Simulation summary

[harmonic transition-state theory on RPBE//rev-vdW-DF2] Ir(CH₂CHCH)* → Ir* + CH₂CHCH* on the Ir(100) surface: decadic logarithm of the forward rate coefficient in s⁻¹ at 200 °C = 5.8, decadic logarithm of the forward rate coefficient in s⁻¹ at 300 °C = 7.1, decadic logarithm of the forward rate coefficient in s⁻¹ at 400 °C = 7.9, log10 of the reverse rate coefficient in s⁻¹ per surface site at 300 °C, for unit coverages of the reacting species = 7.4
[harmonic transition-state theory on optB88-vdW//rev-vdW-DF2] HCOOH* → COOH* + H* on Ru(0001) at a DMPD precoverage of 1.3 nm⁻², 1.59 nm² cell, dmpd: 2,4-dimethylpentadienyl (remark: the same calculation in rev-vdW-DF2 missed its lab check on clean surfaces' barriers; the saddle has no imaginary mode on a rigid slab): decadic logarithm of the forward rate coefficient in s⁻¹ at 200 °C = 9.0, decadic logarithm of the forward rate coefficient in s⁻¹ at 300 °C = 9.6, decadic logarithm of the forward rate coefficient in s⁻¹ at 400 °C = 10.0, log10 of the reverse rate coefficient in s⁻¹ per surface site at 300 °C, for unit coverages of the reacting species = 3.7